Simulation summary

| compound | system | method | remark | result |
|---|---|---|---|---|
| pristine W(110) against AlN(0001) whose top-layer Al atoms carry NH2 (75%) or NH3 (25%) | initial uptake of tetrakis(dimethylamido)hafnium after the inhibitor bis(dimethylamino)dimethylsilane (100 Pa; a layer with a one-molecule gap in each cell wherever it stays), precursor at 10 Pa | transition-state theory on optB88-vdW//r2SCAN+rVV10 (no better than guessing on published processes) | r2SCAN+rVV10 missed its lab check on sticking probabilities; first steps on ideal surfaces, not a film's selectivity; this approach missed its lab check on selectivity; uptake on W(110) may be too high | log10 of the uptake rate on W(110) over that on AlN (150 °C) 7.1; log10 of the uptake rate on W(110) over that on AlN (250 °C) 7.3; log10 of the uptake rate on W(110) over that on AlN (350 °C) 7.4 |
| HfO2-covered, indium-terminated InP(001) | O atom (bonded to 2 Hf at 1.90 to 2.02 Å with an angle of 120°; 4.6 Å into the amorphous HfO2 from the interface) in a stack | r2SCAN ΔSCF on HSE06 geometries | atoms' shifts narrowly missed their lab check; one small model of the interface | core-level O 1s binding-energy shift (relative to the mean line inside the amorphous HfO2) -0.87 eV |
| dehydrated a-SiO2 (strained, exposed Si sites, 1.4 free OH nm⁻²) | C atom (in C6H16NSi; bonded to 3 H and C; one of 4 alike) of reacted SiH3(NiPr2) (split into C6H16NSi (on O) and H (on Si)), coverage 0.69 per nm² | HSE06 ΔSCF on r2SCAN+rVV10 geometries | its lab check passed, but had no case like this; one small patch, and a learned potential made the glass; the surface is metastable, as it has a lower form; other products may be lower | core-level C 1s binding energy (from the vacuum level of the adsorbate-free surface, calibrated to one measured line) 290.07 eV |
| NF3 adsorbed on Si0.5Ge0.5(100)-(2×1), with one H on each dimer atom | coverage 0.82 per nm², reacted: split into NF2 (on Ge) and F (on Si), 1 F-N bond opened | r2SCAN+rVV10 | not checked against measurements; one random arrangement of the alloy; other products may be lower | reactive adsorption energy from the gas (negative if exothermic) -2.90 eV |
| aqueous hydrolysis of the silicon–nitrogen bond by H2O in silicon nitride modeled as the Si(NH2)2F-NHSiH3 cluster | 3 further explicit waters, in pure water, associative path | DLPNO-CCSD(T)/CBS//B3LYP-D4 plus ωB97M-V/SMD solvation | this method missed its lab check; the vibrations don't confirm a saddle | Gibbs energy of the fifth transition state relative to the separated reactants (Si-N breaks, 25 °C) 25.6 kJ/mol |
| the product complex of the gas-phase protolysis Ru(EtCp)(dmpd) + CH3OH → Ru(CH3O)(dmpd) + EtCpH | singlet; EtCpH: 1-ethylcyclopentadiene, dmpd: 2,4-dimethylpentadienyl | ωB97X-D3(BJ) | - | Ru-C distance (bond that the reaction breaks) 2.17 Å; Ru-C Mayer bond order (bond that the reaction breaks) 2.12; H-O distance (bond that the reaction breaks) 2.03 Å; H-O Mayer bond order (bond that the reaction breaks) 0.00; Ru-O distance (bond that the reaction forms) 2.07 Å; Ru-O Mayer bond order (bond that the reaction forms) 0.62 |
| Si(100)-(2×1), with one H on each dimer atom | band of the Si-B stretch of B bonded to two Cl and Si (mixed with the symmetric B-Cl stretch of Cl bonded to B; one mode per cell) at the reacting site after the step Si-H* + BCl3 → Si-BCl2* + HCl, 1.2 nm² cell | r2SCAN+rVV10 | not checked against measurements; this method's intensities are noisy on Si and Ge, and weak ones by twofold or more; the product may have lower forms | infrared intensity (per cell, field normal to the surface) 48 km/mol |
| SiMe3Cl adsorbed on bare bixbyite In2O3(111) | coverage 0.56 per nm², intact | r2SCAN+rVV10 | at best metastable, as a reacted form is lower in r2SCAN+rVV10 | net Bader charge on the adsorbate 0.04 e; vacuum level shift on adsorption -0.63 eV |